formula, symmetry, system, theory, "Seebeck coefficient α (no doping, 900 K) [μV/K]"
NaGeAs, #160, temperature: 900, a constant relaxation time in r2SCAN with spin-orbit coupling, -117